- monoclinic Ba$_{2}$CrO$_{4}$ (P2$_{1}$/c), (001) face, outermost layer Ba, subsurface O, pattern: 2 of 2 that end so, from the bulk band edges: r2SCAN+U electron affinity 0.43 eV
- Cu2MnSiSe4 (Pmn21), (120) surface, ending in CuSe over MnSe and Se, from the bulk band edges: r2SCAN electron affinity 3.76 eV
- hexagonal CsPb(CO$_{3}$)F (P$\bar{6}$m2), (10$\bar{1}$1) face, outermost layer 2 O, subsurface C, from the bulk band edges: HSE06 electron affinity 1.36 eV
- rhombohedral SnSb$_{2}$Te$_{4}$ (R$\bar{3}$m), (10$\bar{1}$4) face, outermost layer Te, subsurface Sb, from the bulk band edges: r2SCAN+rVV10 electron affinity 4.23 eV
- monoclinic Cs$_{3}$NpO$_{4}$(OH)$_{2}$·3H$_{2}$O (C2/c), (111) face, outermost layer H (out of OH), subsurface O (out of OH), H (out of OH), CsH, H, O (out of OH) and OH, from the bulk band edges: r2SCAN electron affinity 2.99 eV
- triclinic MgAl$_{2}$TeSe$_{3}$ (P1), (001) face, outermost layer a half layer of Al, subsurface Te, from the bulk band edges: r2SCAN+rVV10 electron affinity 3.65 eV
- orthorhombic CdP$_{2}$, (010) face, outermost layer P, subsurface Cd, from the bulk band edges: r2SCAN electron affinity 3.57 eV
- tetragonal SrHfO$_{3}$ (I4/mcm), (001) face, outermost layer SrO, subsurface HfO$_{2}$, from the bulk band edges: HSE06 electron affinity -0.64 eV
- monoclinic ordered Hg$_{0.5}$Cd$_{0.5}$O (C2/m), (100) face, outermost layer O, subsurface HgCd, from the bulk band edges: r2SCAN electron affinity 5.01 eV
- double perovskite NaLa$_{2}$OsO$_{6}$, (11$\bar{3}$) face, outermost layer O, subsurface 2 O, from the bulk band edges: r2SCAN electron affinity 3.32 eV
- monoclinic BaFe$_{2}$(SeO$_{3}$)$_{4}$ (P2/c), (001) face, outermost layer O (out of SeO), subsurface a half layer of Ba, Se (out of SeO) and O, from the bulk band edges: r2SCAN+U electron affinity 4.05 eV
- monoclinic BaSF (C2/m), (11$\bar{2}$) face, outermost layer F, subsurface BaS, from the bulk band edges: HSE06 electron affinity 1.18 eV
- tetragonal Cu$_{2}$CdSiSe$_{4}$ (I$\bar{4}$2m), (102) face, outermost layer Se, subsurface Cu$_{2}$CdSiSe$_{2}$, from the bulk band edges: r2SCAN electron affinity 4.49 eV
- orthorhombic LaCuZr$_{2}$N$_{4}$ (Cmcm), (001) face, outermost layer a half layer of LaCuN, subsurface N, from the bulk band edges: HSE06 electron affinity 2.63 eV
- monoclinic ordered SiTe$_{1.5}$S$_{0.5}$ (Cm), (20$\bar{1}$) face, outermost layer Te, subsurface Te and 2 Si, from the bulk band edges: r2SCAN+rVV10 electron affinity 4.27 eV
- monoclinic TcSbO$_{2}$F$_{8}$ (P2$_{1}$/c), (001) face, outermost layer a half layer of F, subsurface a half layer of F, O, F and TcF$_{2}$, from the bulk band edges: HSE06 electron affinity 6.39 eV